In4AlP2As3 [Imm2], neutral In-on-As antisite (site 3 of 3), 30-atom cell, from the pure elements by PBEsol → E_form 2.8 eV
AuGaTe₂ [P1], neutral vacancy on the tellurium sublattice (V_Te) (site 4 of 4), 32-atom cell, from the pure elements by rVV10 → E_form 1.1 eV